Computed values

Crystal; Symmetry; Theory; Formation energy [eV/atom]
GdTiTaO6; P312; r²SCAN; -3.42
Lu3MgC; Pm-3m, No. 221; r²SCAN; -0.32